Computed values

Q: What does transition-state theory on rev-vdW-DF2//r2SCAN+rVV10 (no better than guessing on published processes) give for the initial uptake of (ethylcyclopentadienyl)(pyrrolyl)ruthenium with no inhibitor on pristine Cu(111) against a methylated amorphous SiO₂ model of SiOCH bearing 2.8 Si-CH₃ and 1.4 OH groups per nm² (gas-phase precursor at a pressure of 10 Pa) (remark: this method missed its lab check on sticking probabilities; first steps on ideal surfaces, not a film's selectivity; one patch of a glass that a learned potential made; the limits are for a further step that takes 1 s or no time; the slab may have a lower form; this approach missed its lab check on selectivity; uptake on Cu(111) may be too high)?
A: The lower bound on log10(r_uptake on Cu(111) / r_uptake on SiOCH) at 150 °C is 3.6, the lower bound on log10(r_uptake on Cu(111) / r_uptake on SiOCH) at 250 °C is 2.2, the lower bound on log10(r_uptake on Cu(111) / r_uptake on SiOCH) at 350 °C is 1.4, the upper limit of log10(R_Cu(111)/R_SiOCH) for uptake at 150 °C is 12.8, the upper limit of log10(R_Cu(111)/R_SiOCH) for uptake at 250 °C is 4.7 and the upper limit of log10(R_Cu(111)/R_SiOCH) for uptake at 350 °C is 3.4.